- LaPTe, (010) film, about 8 Å thick (on the ordered crystal's own axes): optB88-vdW electron affinity 4.3 eV
- monoclinic Nb8W2Mo [C2/m, no. 12], (0 0 1) surface, thickness t = 12.2 Å: DFT-PBEsol work function 4.0 eV
- trigonal Sc3Au2Cu [P-3m1, no. 164]: rSCAN (remark: doubtful: it includes the strain energy of another functional's geometry) formation energy -0.7 eV/atom
- rhombohedral Pt2BiSe3 [R-3m, no. 166], neutral vacant Bi site (Va_Bi), 48-atom cell, μi = μi(pure element): rVV10 formation energy 0.3 eV
- trigonal TiNbAlC [P-3m1, no. 164]: DFT-r2SCAN density of states within about 0.4 eV of the Fermi level 0.326 states/eV per atom
- monoclinic MgZr3Pt2PdIn2 [Cm, no. 8], neutral antisite In on the Zr sublattice (In_Zr) (13-fold site), calculated in a cell of 27 atoms: DFT-HSE06 density of states within about 0.4 eV of the Fermi level 0.369 states/eV per atom
- tetragonal YMnNiGe2 [I-4m2, no. 119], (1 0 0) surface, thickness t = 8.0 Å: DFT-r2SCAN net magnetic moment 0.8 μB/atom
- tetragonal BaGd2PdO5 [P4/mbm, no. 127], (1 0 1) surface, thickness t = 8.7 Å: DFT-PBEsol net magnetic moment 1.6 μB/atom
- Ca6SO2Cl6 [P-31m]: rVV10 hole mass (harmonic mean over directions) 1.201 m_e, shear modulus (Hill average) 14.56 GPa, Young's modulus (Hill average) 37.71 GPa, highest zone-centre vibration of the computed cell 337.1 cm⁻¹, energy of mixing from Ca2SCl2 and Ca2OCl2 in the P-3m1 structure 33.62 meV/atom, Poisson's ratio (Hill average) 0.295
- tetragonal ZrIr2In [P4/mmm, no. 123], neutral antisite Ir on the In sublattice (Ir_In), 32-atom cell, μi = μi(pure element): r2SCAN+SOC formation energy -1.0 eV
- bcc Hf: WC density of states within about 0.4 eV of the Fermi level 1.844 states/eV per atom
- orthorhombic SrNiGe2 [Cmmm, no. 65], (1 0 0) surface, thickness t = 4.1 Å: DFT-HSE06 (remark: doubtful: it includes the strain energy of another functional's geometry) surface energy 0.9 J/m2
- ZrPbO4 [I41/a], (110) surface, 7.4 Å film: WC (remark: doubtful: it includes the strain energy of another functional's geometry) surface energy 1.2 J/m2
- triclinic Y6As2PS3 [P-1, no. 2], substitutional Br impurity at the S site (Br_S) (site 2 of 2), sublattice concentration 1/9: DFT-r2SCAN density of states within about 0.4 eV of the Fermi level 0.324 states/eV per atom
- tetragonal Ta4N5 [I4/m, no. 87], substitutional Ca impurity at the Ta site (Ca_Ta), with 25% calcium: r2SCAN+SOC density of states within about 0.4 eV of the Fermi level 0.222 states/eV per atom
- delafossite LaCuO2, substitutional Se impurity at the O site (Se_O), sublattice concentration 1/16: DFT-HSE06 calculated widest gap near the Fermi level 3.506 eV, calculated gap between filled and empty levels 3.506 eV